{"compound": "Ge dangling bond back-bonded to two Ge and one O near the HfO2/Ge(001) interface", "system": "0.4 Å into the Ge from interface 2, the lower (001) face of Ge against HfO2, total charge 0, reaction: Ge-H → H in one of that atom's back bonds", "method": "r²SCAN + transition-state theory with a kT/h prefactor", "remark": "one path at one site in one model; not checked against measurements", "log10 kf (kf in s⁻¹, ZPE-corrected) at 125 °C": -4.1, "log10 kf (kf in s⁻¹, ZPE-corrected) at 400 °C": 3.1, "base-10 logarithm of the reverse rate constant (s⁻¹) including zero-point energy at 125 °C": 6.4, "base-10 logarithm of the reverse rate constant (s⁻¹) including zero-point energy at 400 °C": 9.3}
{"compound": "isolated slab with 6 metal-atom layers built from bulk P42/nmc Hf0.5Zr0.5O2 in the (101) orientation", "system": "indexed on a 3.6 × 3.6 × 5.2 Å cell, Hf and Zr in alternate planes, bare, doped with 2 N for O and 1 O vacancy per 45 Å² cell, dopants in the middle layers", "method": "LDA on r²SCAN+rVV10 geometries", "remark": "not checked against measurements; the doped film is only metastable; includes a rearrangement of a face", "magnitude of the change in the vacuum-level step ΔE_vac due to doping [eV]": 0.26}
{"compound": "a-In-Zn-O (cation ratio In:Zn = 2:1)", "system": "O atom (bonded to 2 In and 1 Zn; 3.50 Å from the defect) at an O vacancy holding one H (charge -1; as H on metal; the missing O was bonded to 3 In; nearest metals In at 1.8 Å, In at 2.1 Å, In at 2.7 Å, In at 3.5 Å and In at 3.6 Å)", "method": "DFT (r2SCAN)", "remark": "not checked against measurements; a learned potential made the glass; it may ionize in a larger cell; metals trap two of the electrons, and in HSE06 such forms are almost never as stable as charge +1; without the cell's charged background, about 0.2 eV higher per unit of positive charge; with the core hole its sign may differ", "O 1s XPS binding energy shift (initial-state approximation) referenced to the mean of all O sites in the defect-free film [eV]": -0.45, "initial-state ΔBE(O 1s) vs. the same atom without the defect [eV]": 0.16}
{"compound": "amorphous In-Ga oxide (In:Ga = 1:2)", "system": "O atom (bonded to 2 In and 2 Ga; 3.12 Å from the defect) at an O vacancy holding two H (charge +2; as one H on metal and a hydroxyl; the missing O was bonded to 2 In and 1 Ga; nearest metals Ga at 1.9 Å, In at 2.7 Å, Ga at 3.0 Å, Ga at 3.2 Å and In at 3.4 Å)", "method": "LAK on r²SCAN geometries", "remark": "such values missed their lab check; a learned potential made the glass", "¹⁷O NMR quadrupolar coupling parameter C_Q [MHz]": 2.96}
{"compound": "Ge-F bond of Ge(OH)3-F cleaved by HF with H3O⁺ in water", "system": "3 more waters included explicitly, 1 mol dm⁻³ etchant with its components already associated, proceeds associatively", "method": "ωB97M-V/C-PCM//B3LYP-D4", "remark": "this method missed its lab check; the change with temperature is unreliable", "per-bond log10 TST rate (rate in s⁻¹) for 1 M preassociated etchant at T = 80 °C": 5.8}
{"compound": "C_Si near the 4H-SiC(0001)/Al2O3 interface", "system": "5.9 Å into the 4H-SiC from interface 1, the Si face, (0001), of 4H-SiC against Al2O3, at a site bonded to 4 C, Fermi level at the VBM of 4H-SiC, against graphite and Si", "method": "DFT (r2SCAN)", "remark": "one site in one model; not checked against measurements", "E_form(q = 0) [eV]": 3.84}
{"compound": "surface step Al(CH3)BrCl* → AlBrCl* + CH3* on Al-terminated ZrAl3(110) with the D0₂₃ structure", "method": "optB88-vdW//rev-vdW-DF2", "remark": "this method puts whole depositions too far uphill", "reaction energy E_rxn, non-interacting separate adsorbates [eV]": 0.32}
{"compound": "hydroxylated hexagonal La2O3(0001) surface at a coverage of 10.0 OH nm⁻²", "system": "surface O atom (bonded to 5 La; 3.3 Å below the adsorbate-free surface's top heavy atom) beside the adsorbed product of the step O-Zr(NEtMe)3* + H2O → O-Zr(NEtMe)2(OH)* + HNEtMe (earlier: Zr(NEtMe)4 binds at O-H and loses NEtMe as HNEtMe), at a coverage of 0.83/nm²", "method": "PBEsol ΔSCF on r²SCAN+rVV10 geometries", "remark": "its lab check passed, but had no case like this; one of several forms of this termination; the surface is metastable, as it has a lower form; the product may have lower forms; a little less sure, as it converged slowly", "O 1s binding energy (referenced to the vacuum level of the adsorbate-free surface, calibrated to one measured line) [eV]": 531.90}
{"compound": "α-cristobalite SiO2(101) at a single-silanol coverage of 4.9 groups/nm²", "system": "etch step (*CH2)2(*O)SiF + H(g) → (*CH2)2SiF• + *OH (H• breaking the Si-O back bond, from the O side; CH2 in place of two of the site's O neighbours), computational cell spanning 1.63 nm² in the surface plane", "method": "HSE06-D3(BJ)//r²SCAN+rVV10 with a CCSD(T) cluster correction", "remark": "this method missed its lab check on barriers; a lower path may exist; semilocal DFT tends to lower or remove radicals' barriers", "barrier height ΔE‡ above the adsorbed pre-reaction complex [eV]": 2.17, "transition state energy ETS referenced to the free reactants [eV]": 2.13, "reverse barrier height [eV]": 0.75}
{"compound": "CaF2", "space_group": "Fm-3m", "system": "interstitial Pd", "method": "hybrid DFT (HSE06)", "remark": "a lower state may be missing; this method missed its lab check on levels", "0–0 transition energy for hole capture starting from charge state 0 [eV]": 5.24, "lattice relaxation energy for hole capture by the 0 charge state [eV]": 1.80, "avg. phonon energy (h⁺ capture at q = 0) [meV]": 48, "Huang–Rhys factor (lower bound) for hole capture in the 0 charge state": 37.9, "classical activation energy for non-radiative capture of a hole by the defect with charge 0 [eV]": 1.64, "luminescence band maximum for radiative capture of a hole by the defect with charge 0 [eV]": 3.44}
{"compound": "rutile TiO2", "space_group": "P42/mnm", "system": "Mg on Ti's site next to a vacancy of O, charge +1, spin 1/2, about C1 symmetry, nucleus: O with 3 Ti at 1.92 to 2.10 Å, 2.59 Å from the atom with the most spin", "method": "hybrid DFT (HSE06)", "remark": "this charge is never the stable one", "¹⁷O A-tensor eigenvalue of smallest magnitude [MHz]": -1.72, "oxygen-17 hyperfine interaction tensor eigenvalue with the middle absolute value [MHz]": -2.30, "largest-magnitude principal value of the ¹⁷O hyperfine tensor [MHz]": -29.2, "core correction A1c to the ¹⁷O Fermi-contact hyperfine coupling [MHz]": 7.67}
{"compound": "2H-MoTe2 (P63/mmc) doped on the Te site to S/(S + Te) = 6.25% (1.6×10²¹ cm⁻³)", "system": "neutral dopants periodically arranged in the layered bulk, cell fixed to the undoped r2SCAN+rVV10 one, spin-orbit interaction omitted", "method": "TASK on r²SCAN+rVV10 geometries", "remark": "not checked against measurements", "folding-corrected conduction band slope dE/dk relative to the undoped band's, at the energy one electron per dopant would fill up to": 0.93, "conduction-band unfolding weight at the nominal Fermi energy for one electron per impurity [%]": 76, "S character of the CB (at EF for 1 e⁻ per dopant) [%]": 0.7, "contribution of the replaced host atom to the conduction band before doping, at the Fermi level for one electron per dopant [%]": 1.0}
{"compound": "hafnon (hafnium(IV) silicate)", "system": "(Al_Si–Y_Hf) defect complex, charge -1, spin 1/2, about Cs symmetry, nucleus: Al with 4 O at 1.70 to 1.79 Å, part of the defect, 1.79 Å from the atom with the most spin", "method": "hybrid DFT (HSE06)", "remark": "the sign means little, as η is near 1", "²⁷Al quadrupolar coupling constant [MHz]": -13.5, "electric field gradient asymmetry parameter": 0.93}
{"compound": "hexagonal elemental ruthenium", "space_group": "P63/mmc, hexagonal", "system": "decohesion at a (0001) layer of copper atoms substituting for ruthenium, Γ_Cu = 5.26 nm⁻² (1 per 3 primitive 2D cells), cell charge q = 0, cleavage between atomic planes spaced by 2.13 Å, pre-cleavage state with Cu in the host", "method": "DFT (r2SCAN)", "Bader charge on Cu [e]": 0.05, "shortest copper-ruthenium distance [angstrom]": 2.657, "elongation along the sheet normal [angstrom]": 0.01}
{"compound": "In-Ga-Zn oxide (amorphous, 3:1:1 metal atomic ratio)", "system": "O atom (bonded to 4 In; 3.78 Å from the defect) at an O vacancy with one H 2.9 Å away (charge -1; as H on metal; the missing O was bonded to 2 In, 1 Ga and 1 Zn; the metals nearest to the vacant site are In at 1.4 Å, Ga at 1.7 Å, In at 2.5 Å, Zn at 2.5 Å and In at 3.6 Å)", "method": "DFT (r2SCAN)", "remark": "such values missed their lab check; a learned potential made the glass; metals trap two of the electrons, and in HSE06 such forms are almost never as stable as charge +1", "¹⁷O NMR quadrupolar coupling parameter C_Q [MHz]": 2.24, "quadrupolar asymmetry parameter ηQ": 0.35}
{"compound": "β-Si3N4(0001) with 6.0 × 10¹⁴ NH2/cm² and 6.0 × 10¹⁴ NH/cm²", "system": "etch step (*N)2(*NH)SiF + HF(g) + MeOH(g) → (*N)2SiF2···*NH2 + CH3OH(g) (HF adding across the Si-N back bond (to *NH), with MeOH as the proton's relay), computational cell spanning 1.50 nm² in the surface plane", "method": "RPBE//r²SCAN+rVV10", "remark": "not checked against measurements", "total binding energy of the two coadsorbed reactants relative to the free molecules and surface (negative if bound) [eV]": -0.58, "ΔE_rxn with reactants and products at infinite separation [eV]": 0.69, "ΔE (separated reactants → adsorbed products) [eV]": 0.49, "desorption energy E_des of the volatile product [eV]": 0.20}
{"compound": "4H-carborundum", "space_group": "P63mc, hexagonal", "system": "(Mg_Si–P_C) defect complex, 4H polytype, charge +1, spin 1, on the quasi-cubic site of C and the quasi-cubic site of Si, about Cs symmetry, nucleus: Si with 4 C at 1.86 to 1.92 Å, 1.89 Å from the atom with the most spin, mean of 2 alike", "method": "DD-PBE0 on HSE06 geometries", "remark": "the isotropic part lacks core polarization", "²⁹Si isotropic hyperfine coupling constant [MHz]": 11.4, "anisotropic ²⁹Si hyperfine constant b (A∥ = a + 2b) [MHz]": -0.91}
{"compound": "baddeleyite (zirconium(IV) oxide)", "system": "(Si_Zr–Si_Zr) defect complex, charge +1, C1 symmetry, local vibrational mode: the 3rd highest of 3, mainly a stretch of O-Si", "method": "DFT (r2SCAN)", "remark": "its lab check passed, but had no case like this", "isotopic shift of the harmonic frequency on replacing both ²⁸Si atoms of the defect with ³⁰Si [1/cm]": -3.5, "Δω_harm (¹⁶O → ¹⁸O at an O site 1.66 Å from the defect Si) [1/cm]": -28.5}
{"compound": "gaseous NbCl4(OiPr)", "system": "name: tetrachloro(isopropoxo)niobium", "method": "ωB97M-V//ωB97X-D3(BJ)", "Nb 4d contribution to the orbital occupied by the extra electron at the optimized anion geometry [%]": 68, "Cl 3p contribution to the orbital occupied by the extra electron at the optimized anion geometry [%]": 25, "share of the attached electron's orbital in the relaxed anion not accounted for by the isolated atoms' occupied shells [%]": 6, "√⟨r²⟩ of the excess-electron orbital at the anion's equilibrium structure [angstrom]": 1.6}
{"compound": "a-Ga-Zn-O (cation ratio Ga:Zn = 1:1)", "system": "Ga atom (neighbours O at 1.82, 1.82, 1.84 and 1.89 Å; nearest metal Ga at 3.03 Å), defect-free, melt-quenched sample 5", "method": "DFT (r2SCAN)", "remark": "not checked against measurements; a learned potential made the glass", "Ga 1s XPS binding energy shift (initial-state approximation) referenced to the mean of all Ga sites in the defect-free film [eV]": 0.05}
{"compound": "non-crystalline La2Si2O7", "system": "reaction La-O + NH3 → La-NH2 + H-O of one molecule with one La-O bond, avg. over 3 typical bond sites", "method": "PBE0-D3(BJ) on r²SCAN+rVV10 geometries", "remark": "the same calculation in r2SCAN+rVV10 missed its lab check on reaction energies; a learned potential made the glass; the search is unsure in glasses with a metal; at some sites the attacked bond doesn't fully break; at some sites it includes a lasting rearrangement of the glass", "reaction energy ΔE referenced to the isolated molecule and the bare glass, negative if favorable [eV]": 1.10}
{"compound": "cubic germanium", "space_group": "Fd-3m, cubic", "system": "substitutional Co on the Ge site at a perfect screw dislocation, Burgers vector 1/2⟨110⟩, line along ⟨110⟩, core structure: glide set, reconstructed with a double period, one defect per 16.1 Å of line", "method": "DFT (r2SCAN)", "remark": "this method missed its lab check in Si; the clean dislocation would itself be charged", "Eb to the dislocation, attraction positive, EF − E_VBM = 48% of Eg, q = -1 at the core and -2 in the bulk [eV]": 0.77}
{"compound": "Hf0.5Zr0.5O2:Pr (Pca2₁, 6.25% cation-site substitution, 1.56% of O sites vacant for charge balance)", "system": "unstressed, disorder represented by a single Hf15Zr15Pr2O63 quasirandom cell", "method": "r²SCAN+rVV10", "volume per cation [Å³]": 34.09, "mean displacement of the anions along the polar axis from the cubic fluorite positions [angstrom]": 0.278}
{"compound": "non-crystalline TiSi2O6", "system": "one CO molecule, at one cell's bottleneck, in a ring of 3 Ti, 4 Si and 7 O atoms, centred 2.13 Å from the nearest atom of the undisturbed glass, closest contact C to O 2.46 Å", "method": "rev-vdW-DF2 on r²SCAN+rVV10 geometries", "remark": "not checked against measurements; a learned potential made the glass; counted from a lower form of the glass", "activation energy for diffusion, from the most stable site to the top of the easiest path through the glass [eV]": 1.60}
{"compound": "N_O with added F near the a-SiO2/a-InGaZnO4 interface", "system": "d_int = 3.0 Å (in a-InGaZnO4, from interface #1)", "method": "HISS", "remark": "one site in one model; includes a wider rearrangement of the stack; an unsure charge correction; its depth differs with its charge; not checked against measurements", "Eb(F) at EF = midgap of a-InGaZnO4 (vs. free F atom, Eb > 0 means bound) [eV]": 2.96}
{"compound": "AbBcA BaCcB-stacked bilayer In2S3 (α-In2Se3 structure) with the tetrahedral sides facing outward", "system": "with -4% biaxial strain applied, stacking notation starts at the bottom, capitals mark anions", "method": "optB86b-vdW", "remark": "not checked against measurements; a layer's own planes slip at some shifts, so it may keep its form only by symmetry", "interlayer distance between facing atomic planes [angstrom]": 2.975, "potential step (top vacuum minus bottom vacuum) [mV]": 11.1, "interlayer shear mode (SM) frequency for rigid layers [1/cm]": 13.8, "layer-breathing mode (LBM) frequency for rigid layers [1/cm]": 25.2, "avg. ESP at upper-layer atoms minus avg. ESP at lower-layer atoms [mV]": 11.1}
{"compound": "amorphous InGaZnO4 cooled from the melt at 3 K/ps", "system": "O atom (neighbours Zn at 2.04 Å (which has 4 O), In at 2.15 Å (5 O), In at 2.18 Å (5 O), In at 2.18 Å (3 O); 2.98 Å from the defect) at an O vacancy with one H 2.5 Å away (charge 0; as H on metal; the missing O was bonded to 3 In; the metals nearest to the vacant site are In at 2.1 Å, In at 2.1 Å, In at 2.2 Å, Zn at 2.9 Å and Ga at 3.5 Å)", "method": "HSE06 on r²SCAN geometries", "remark": "a learned potential made the glass; it may ionize in a larger cell; this form is never the stable one in HSE06", "s-orbital spin population in the atom's PAW sphere [electrons]": 0.009, "p spin population ρp inside the atom's PAW sphere [electrons]": 0.040}
{"compound": "N substituting for O near the interface of Al2O3 on Al0.25Ga0.75N(0001)", "system": "1.7 Å inside the a-Al2O3 layer, measured from interface 2 with the N-face (000-1) of Al0.25Ga0.75N, site bonded to 3 Al atoms", "method": "HISS", "remark": "one site in one model; includes a wider rearrangement of the stack; not converged with the cell's size; the same calculation in HSE06 missed its lab check", "effective U for charge state +2 [eV]": 1.28, "effective U for charge state +1 [eV]": -0.78}
{"compound": "reaction Ir(cod)(Cp)* → Ir(cyclo[CCHCHCHCH])(cod)* + H* on Ir(100)", "system": "cod: 1,5-cyclooctadiene", "method": "rev-vdW-DF2", "breaking C-H bond distance at the TS [angstrom]": 1.36, "rigid-slab imaginary frequency at the first-order saddle point, given as a positive number [1/cm]": 323, "Bader charge on the adsorbate in the transition state (net) [e]": 0.36, "E_ZPE(TS) − E_ZPE(IS) [eV]": -0.09}
{"compound": "amorphous In-Ga oxide (In:Ga = 1:1)", "system": "In atom (bonded to 5 O; 3.53 Å from the defect) at interstitial H (charge -1; as H on metal; nearest metals Ga at 1.5 Å, In at 2.0 Å, In at 2.8 Å, Ga at 3.1 Å and In at 3.5 Å)", "method": "HSE06 on r²SCAN geometries", "remark": "such values missed their lab check, which had only other elements; a learned potential made the glass; usually not the lowest form at this charge", "indium-115 quadrupolar coupling C_Q [MHz]": 328}
{"compound": "gas-phase reaction Hf(CH3O)(MeCp)2(CH3) + cyclo[OSiH2OSiH2OSiH2] → Hf(OSiH2OSiH2OSiH2CH3)(CH3O)(MeCp)2", "system": "second reactant: a molecular model of a siloxane ring of three Si; surface modeled: silica", "method": "transition-state theory with Eckart tunneling on PBE0-D3(BJ)//ωB97X-D3(BJ)", "remark": "not checked against measurements; part of the path wasn't followed, so the barrier may be higher", "log10 k at 100 °C (high-pressure limit, k in cm³ molecule⁻¹ s⁻¹)": -29.7, "log10 k at 200 °C (high-pressure limit, k in cm³ molecule⁻¹ s⁻¹)": -26.9, "log10 k at 300 °C (high-pressure limit, k in cm³ molecule⁻¹ s⁻¹)": -25.1, "log10 k at 400 °C (high-pressure limit, k in cm³ molecule⁻¹ s⁻¹)": -23.8}
{"compound": "wet-chemical oxidation of the Si-H bond in a Si(SiH3)2F-H cluster representing silicon by aqueous ClO⁻", "system": "3 additional explicit water molecules, 1 M etchant, stepwise oxidation", "method": "ωB97M-V/SMD//B3LYP-D4", "remark": "this method missed its lab check; the change with temperature is unreliable; only the oxidant's O transfer was searched, and its Cl transfer may be much faster", "free energy of activation ΔG_act (80 °C, max. rise from reactants or any prior minimum) [kJ mol⁻¹]": 65.0, "per-bond log10 TST rate (rate in s⁻¹) for 1 M etchant at T = 80 °C": 3.3}